compound	symmetry	case	theory	remark	activation energy for net-transport (non-tracer) diffusion of Os along the c axis at 300 °C [eV]	log₁₀(Dc / cm² s⁻¹) for net Os transport at 100 °C (non-tracer)	log₁₀(Dc / cm² s⁻¹) for net Os transport at 300 °C (non-tracer)	log₁₀(Dc / cm² s⁻¹) for net Os transport at 400 °C (non-tracer)	Arrhenius pre-exponential term for net Os transport diffusivity along [001], not tracer diffusivity [cm²/s]	ΔV* for Os diffusion ∥ c (net transport, not tracer) [atomic volumes]
Al3Os2	I4/mmm	stoichiometric crystal	r2SCAN + transition-state theory with r2SCAN vibrations	this method missed its lab check on diffusion in compounds; a lower path may exist; uses lower magnetic states in which it wasn't relaxed	5.84	-80.4	-52.8	-45.2	0.04	1.12